Calculated properties

Crystal; Symmetry; Case; Theory; Remark; Result
reaction SiH3Cl* → SiH2Cl* + H* on Si-terminated PtSi(011) (axes b < a < c) precovered with 3.8 CH2CHCH2 per nm²; -; surface cell area 1.58 nm²; harmonic transition-state theory on optB88-vdW//rev-vdW-DF2; the same calculation in rev-vdW-DF2 missed its lab check on clean surfaces' barriers; "log10 of the forward rate constant in s⁻¹ (200 °C) 4.7; log10 of the forward rate constant in s⁻¹ (300 °C) 5.9; log10 of the forward rate constant in s⁻¹ (400 °C) 6.7; log10 of the backward rate constant in s⁻¹ (300 °C, per site at unit coverages) 1.8; log10 of the reaction probability per collision from the gas (300 °C, if the layer doesn't block it) -5.2"
α-alumina; -; Zn-for-Al substitution adjacent to a F-for-O substitution, charge state -2; r2SCAN; such values missed their lab check; "initial-state O 1s binding-energy shift from the perfect crystal (one atom 2.9 Å from the defect's centre, the highest in value of 3 sorts there) -0.42 eV; initial-state O 1s binding-energy shift from the perfect crystal (one atom 3.0 Å from the defect's centre, the lower in value of 2 sorts there) -1.08 eV; initial-state O 1s binding-energy shift from the perfect crystal (one atom 3.0 Å from the defect's centre, the higher in value of 2 sorts there) -0.54 eV; initial-state O 1s binding-energy shift from the perfect crystal (one atom 3.1 Å from the defect's centre) -0.84 eV; initial-state O 1s binding-energy shift from the perfect crystal (one atom 3.6 Å from the defect's centre) -1.78 eV"
gaseous NiH(dmap); -; dmap: 1-dimethylamino-2-propoxide; PW6B95-D3(BJ)//ωB97X-D3(BJ); the singlet is spin-contaminated, so the true gap may be twice this; energy of the singlet relative to the triplet 27.3 kJ/mol
ferroelectric orthorhombic hafnium oxide; -; Mg-for-Hf substitution, total magnetic moment 1 μB for q = -1 and 0 μB for q = -2; DD-r2SCAN; one charge is never the lowest (negative U); "transition level above valence band (-1/-2) 1.60 eV; transition level below conduction band (-1/-2) 5.28 eV"
β-Si₃N₄(0001) with mixed NH₂ (6.0 per nm²) and NH (6.0 per nm²) termination; -; "reaction N-SiHCl2* + NH2 → N-SiHCl(NH2)* + Cl (ligand's substitution by a radical; following N-H* + SiHCl3 → N-SiHCl2* + HCl; the grafted Si is bonded to one NH of the surface), 1.50 nm² surface cell"; transition-state theory on HSE06-D3(BJ)//r2SCAN+rVV10; "not checked against measurements; a barrierless path may exist; a higher saddle may lie on the way; a lower path may exist"; "log10 of the rate of crossing the barrier in s⁻¹ (from the gas at 1 Torr, per free site, 100 °C) -1.6; log10 of the rate of crossing the barrier in s⁻¹ (from the gas at 1 Torr, per free site, 200 °C) -0.8; log10 of the rate of crossing the barrier in s⁻¹ (from the gas at 1 Torr, per free site, 300 °C) -0.2; log10 of the rate of crossing the barrier in s⁻¹ (from the gas at 1 Torr, per free site, 400 °C) 0.2"
gas-phase protonolysis Ir(hfac)(CO)₂ + HI → IrI(CO)₂ + Hhfac; -; Hhfac: hexafluoroacetylacetone (enol), hfac: hexafluoroacetylacetonate; ωB97X-D3(BJ); -; "Ir-O distance (reacting bond in the first reactant) 2.05 Å; Ir-O Mayer bond order (reacting bond in the first reactant) 0.88; Hirshfeld charge on the Ir in the first reactant 0.10 e; H-I distance (reacting bond in the second reactant) 1.61 Å; H-I Mayer bond order (reacting bond in the second reactant) 0.99"
amorphous Ga-Zn oxide (Ga:Zn = 5:1); -; "Ga atom (neighbours O at 1.92, 1.96, 1.99 and 2.06 Å; H at 1.60 Å; nearest metal Ga at 2.87 Å; 1.6 Å from the defect) at interstitial H (charge -1; as H on metal; nearest metals Ga at 1.6 Å, Zn at 2.0 Å, Ga at 3.1 Å, Zn at 3.1 Å and Zn at 3.2 Å)"; HSE06 ΔSCF on r2SCAN geometries; "not checked against measurements; a learned potential made the glass; usually not the lowest form at this charge; includes a lasting rearrangement of the glass; without the cell's charged background, about 0.2 eV higher per unit of positive charge"; core-level Ga 2p binding-energy shift (relative to its element's mean in the defect-free film) -0.33 eV
hydroxylated wz-ZnO(0001) (5.6 μ-OH nm⁻²); -; "surface Zn atom (bonded to 3 O, and to N of the adsorbate; 1.2 Å below the adsorbate-free surface's top heavy atom) beside the adsorbed product of the step O-SnMe(NMe2)2* + H2O → O-SnMe(NMe2)(OH)* + HNMe2 (earlier: SnMe(NMe2)3 binds at O-H and loses NMe2 as HNMe2), at a coverage of 0.92/nm²"; PBEsol ΔSCF on r2SCAN+rVV10 geometries; "its lab check passed, but had no case like this; the slab has an unscreened polarization field; the slab's own field lowers the top's lines by roughly 0.2 eV against the substrate's; the product may have lower forms"; core-level Zn 2p3/2 binding-energy shift (relative to the substrate's own line) 0.20 eV
clean β-Ga₂O₃(010) surface; -; Cl atom (bonded to Hf, and to 2 Ga of the surface) of intact adsorbed HfCl4, at a coverage of 0.73/nm²; HSE06 ΔSCF on r2SCAN+rVV10 geometries; "its lab check passed, but had no case like this; the surface is metastable, as it has a lower form; at best metastable, as a reacted form is lower; a bond of the surface opens"; core-level Cl 2p3/2 binding energy (from the vacuum level of the adsorbate-free surface, calibrated to one measured line) 205.77 eV
fluorinated bixbyite Y2O3(111), with 3.1 F per nm²; -; ligand transfer F* + Si(CH3)4 → CH3* + SiF(CH3)3, which hands CH3 to a top Y atom (originally bonded to 3 O and 3 F), 1.94 nm² cell; r2SCAN+rVV10; "this method missed its lab check on barriers; the reagent may bind far more strongly at the surface's O"; "activation barrier (from the adsorbed state) 2.85 eV; overall barrier (largest rise from any state to a later one, desorption included) 2.85 eV"
elementary step CH₂C(O)CHC(CH)O* + * → CH₂C(O)CHC(C)O* + H* on Rh(100); -; -; optB88-vdW//rev-vdW-DF2; not checked against measurements; reaction energy (each species adsorbed separately) 0.03 eV
polar Pca2₁ Hf₀.₅Zr₀.₅O₂ containing Ho on 18.8% of cation sites together with compensating O-site vacancies on 4.69% of O sites; -; fully relaxed, one Hf₁₃Zr₁₃Ho₆O₆₁ special quasirandom structure (SQS), single-domain, x_1 along the long axis and x_3 along P, with P referenced to fluorite; r2SCAN+rVV10; "the polar phase is strongly distorted; a more distorted form of the stress-free polar phase is lower"; clamped-ion elastic constant C33 425 GPa
CH₃OH* → CH₂OH* + H* on Ir(111) already carrying 9.7 × 10¹⁴ O adatoms/cm²; -; surface cell area 1.03 nm²; RPBE//rev-vdW-DF2; "not checked against measurements; the layer rearranges into a higher form than its reference, and a lower one may exist; the search may have missed a lower arrangement of the layer"; reaction energy (each species adsorbed separately) 0.77 eV
the gas-phase protolysis Nb(OH)Cl4 + H2O → Nb(OH)2Cl3 + HCl; -; -; CCSD(T)//ωB97X-D3(BJ); "the same calculation in ωB97M-V missed its lab check on activation energies; its basis overbinds saddles with such heavy atoms, so the barrier is probably too low"; activation enthalpy at 298 K (from separated reactants, singlet path) 6.5 kJ/mol
Ge-centred dangling bond with Si₂Ge back-bonds near the SiO₂/Si₀.₇₅Ge₀.₂₅(001) interface with Si₀.₇₅Ge₀.₂₅ at its own relaxed lattice constant; -; 0.9 Å into the Si0.75Ge0.25 from interface 1, total charge 0, reaction: Ge• + HF → Ge-F + H; RPBE; "one path at one site in one model; the released atom ends up bonded, not free; the products have a lower arrangement; not checked against measurements"; energy of the final state relative to the neutral dangling bond alone and HF in the gas 0.68 eV
H loss from CH₂N* to give HCN* and H* on the Al-terminated (001) facet of θ-CuAl₂ already covered by 8.2 N adatoms per nm²; -; surface cell area 1.46 nm²; r2SCAN+rVV10//rev-vdW-DF2; "the same calculation in rev-vdW-DF2 missed its lab check on clean surfaces' barriers; the surface itself rearranges; the layer rearranges into a higher form than its reference, and a lower one may exist; the layer has a lower arrangement that the search missed; the search may have missed a lower arrangement of the layer; may include a further rebuilding of the surface"; activation barrier from the adsorbed reactant 0.94 eV
Ge-Si bond oxidation by H₂O₂ + H₃O⁺ (aqueous, GeH₂(SiH₃)-SiH₃ cluster as a model for SiGe); -; 3 extra waters included explicitly, relative to the preassociated etchant at 1 M, single-step oxidation path; ωB97M-V/C-PCM//B3LYP-D4; this method missed its lab check; Gibbs energy of the transition state relative to the separated reactants (Ge-O forms, Si-O forms, Ge-Si breaks, O-O breaks and 2 H transfers, 25 °C) 138.4 kJ/mol
rocksalt magnesium oxide; -; N-for-O substitution adjacent to a Li-for-Mg substitution, charge +3, spin 1/2, about Cs symmetry, nucleus: O with 6 Mg at 2.09 to 2.15 Å, 2.56 Å from the atom with the most spin; DD-PBE0 on HSE06 geometries; -; "isotropic ¹⁷O hyperfine coupling a -1.80 MHz; axial ¹⁷O hyperfine coupling b (A∥ = a + 2b) -4.26 MHz; quadrupole coupling eQVzz/h of ¹⁷O 0.90 MHz; net spin on the atom (in its Voronoi cell) 0.022 electrons"
amorphous In-Ga oxide (In:Ga = 2:1); -; "O atom (bonded to 3 In and 1 Ga; 3.91 Å from the defect) at an O vacancy (charge 0; the missing O was bonded to 2 In and 1 Ga; nearest metals Ga at 1.7 Å, In at 1.9 Å, In at 2.4 Å, In at 3.0 Å and Ga at 3.1 Å)"; r2SCAN; "such values missed their lab check; a learned potential made the glass"; "quadrupole coupling C_Q of ¹⁷O 1.71 MHz; field-gradient asymmetry η 0.67"
PH3 adsorbed on bare TiC(100); -; coverage 0.82 per nm², intact; r2SCAN+rVV10; at best metastable, as a reacted form is lower in r2SCAN+rVV10; "deformation energy of the surface 0.04 eV; deformation energy of the adsorbate 0.03 eV; interaction energy of the deformed adsorbate and surface -0.77 eV; nonlocal dispersion term of the adsorption energy -0.19 eV; zero-point energy change on adsorption 0.07 eV; highest harmonic wavenumber of the adsorbate 2421 cm-1"
gaseous AlCl(OH)2; -; name: chlorodihydroxoaluminium; binary-encounter-Bethe (BEB) theory on G0W0 levels//ωB97X-D3(BJ); not checked against measurements; electron energy at the peak of the ionization cross section 80 eV
short-circuited Ru(0001)/ZrO₂(111)/Ru(0001) capacitor with a polar Pca2_1 film; -; 6 cation planes thick, hcp Ru strained to fit the film, abrupt single-domain model, polarization counted from cubic fluorite, with 1 O removed for each outermost cation at its top interface; LDA on r2SCAN+rVV10 geometries; "not checked against measurements; such voltages were far off in lab checks, mostly with the wrong sign"; built-in voltage (top electron barrier minus bottom, at zero displacement field) -0.30 V
4H-silicon carbide; -; Al-for-C substitution, at the k site of C, total magnetic moment 1 μ_B for q = +4 and 2 μ_B for q = +3; HSE06; "it has rearranged away from the named sites; the spin is unsure; such energies were too low in their lab check"; "vertical emission energy if radiative (electron capture at charge +4) 1.71 eV; vertical photoionization energy (hole release from charge +4) 1.43 eV"
O-deficient site (V_O) with added N close to the a-ZrO₂/a-SiO₂ interface; -; z = 1.2 Å into amorphous ZrO₂, with z = 0 at interface 1; HSE06; "one site in one model; the defect moves or rebonds away from this site; includes a wider rearrangement of the stack; an unsure charge correction; this method missed its lab check"; "transition level above valence band of amorphous ZrO2 (+5/+4) 1.91 eV; transition level above valence band of amorphous ZrO2 (+4/-1) 2.44 eV"
subsurface interstitial F beneath the ferromagnetic Ni(111) surface; -; 5 F adatoms per cell (10.5 nm⁻²), the most weakly bound one moved to its preferred subsurface site no deeper than 2.15 Å while the rest remain adsorbed; rev-vdW-DF2; -; "vibrational frequency of F in the fixed host (lowest of three modes) 316 cm⁻¹; vibrational frequency of F in the fixed host (middle of three modes) 362 cm⁻¹; vibrational frequency of F in the fixed host (highest of three modes) 378 cm⁻¹"
reaction CH₃CH₂I* → CH₂CH₂I* + H* on Ru(0001) precovered with 1.3 COD per nm²; -; 1.59 nm² cell, cod: 1,5-cyclooctadiene; RPBE//rev-vdW-DF2; "the saddle is mainly another motion than the bond's breaking; a reactant or product has no intact minimum; the clean surface's cell may differ in width; the clean surface's value is doubtful; further bonds break past the saddle"; energy of the transition state less that on the clean surface, both relative to the gas 0.24 eV
HCOOH* → COOH* + H* on Mo(110) already carrying 1.7 × 10¹⁴ C₆H₆/cm²; -; surface cell area 1.75 nm²; harmonic transition-state theory on RPBE//rev-vdW-DF2; the barrier may be too high, as the path starts above the reactants' lowest state; "log10 of the forward rate constant in s⁻¹ (200 °C) 12.6; log10 of the forward rate constant in s⁻¹ (300 °C) 12.8; log10 of the forward rate constant in s⁻¹ (400 °C) 12.9; log10 of the backward rate constant in s⁻¹ (300 °C, per site at unit coverages) 6.8"
abstraction reaction Ta(CH₃)₃Cl₂ + CH₃ → Ta(CH₂)(CH₃)₂Cl₂ + CH₄ in the gas phase; -; -; transition-state theory with Eckart tunneling on PBE0-D3(BJ)//ωB97X-D3(BJ); not checked against measurements; "log10 of the rate constant in cm³ molecule⁻¹ s⁻¹ (100 °C, high-pressure limit) -15.3; log10 of the rate constant in cm³ molecule⁻¹ s⁻¹ (200 °C, high-pressure limit) -14.7; log10 of the rate constant in cm³ molecule⁻¹ s⁻¹ (300 °C, high-pressure limit) -14.3; log10 of the rate constant in cm³ molecule⁻¹ s⁻¹ (400 °C, high-pressure limit) -14.0"
gas-phase dissociation LaCl2(NHtBu)⁺ (rearranged) → LaCl(NHtBu)⁺ + Cl; -; -; ωB97M-V//ωB97X-D3(BJ); not checked against measurements; dissociation energy at 0 K 2.64 eV
amorphous In-Ga oxide (In:Ga = 1:5); -; "O atom (bonded to 3 Ga; 3.51 Å from the defect) at an O vacancy (charge 0; the missing O was bonded to 1 In and 2 Ga; nearest metals Ga at 1.4 Å, In at 1.7 Å, Ga at 2.6 Å, Ga at 3.5 Å and Ga at 3.5 Å)"; r2SCAN; "such values missed their lab check; a learned potential made the glass; includes a lasting rearrangement of the glass"; "quadrupole coupling C_Q of ¹⁷O 5.39 MHz; field-gradient asymmetry η 0.19"
cubic OsAl; Pm3̄m, No. 221; Si diffusing by the vacancy mechanism, begun from Si on an Os site and an Os vacancy, lowest pair configuration with Si relocated to an Al site; r2SCAN; -; "Bader charge of Si (in the lowest state) 0.91 e; magnetic moment of Si (in the lowest state) 0 μB; relaxation volume (in the lowest state) 0.9 Å³; shortest Si-Os distance (in the lowest state) 2.41 Å; shortest Si-Al distance (in the lowest state) 2.86 Å"
gas-phase dissociation RuH(iPr-amd)(CO)2⁺ → Ru(iPr-amd)(CO)2 + H⁺; -; iPr-amd: N,N'-diisopropylacetamidinato; ωB97M-V//ωB97X-D3(BJ); not checked against measurements; dissociation energy at 0 K 9.24 eV